DFT results

## dinickel silicide (Ni2Si) in No. 62, Mo diffusing by the vacancy mechanism, Ni-substitutional, in a pair with V_Ni, axes chosen so that c > a > b, rich limits at Δμi = 0 or zero vacancy formation energy, whichever is reached first, without other compounds
DFT (r2SCAN) results
remark: this method missed its lab check; diffusion in real samples may be far faster
activation energy of diffusion with equilibrium vacancies, Ni-rich: 2.85 eV
activation energy of diffusion with equilibrium vacancies, Si-rich: 2.06 eV